First-principles data

Crystal & Symmetry & System & Theory & Calculated band gap [eV] \\
\hline
diplatinum silicide (Pt$_{2}$Si) & I4/mmm & ε$_{biax}$ = +2.4% in the (100) plane, all other strains zero & MS1 & 0.00 \\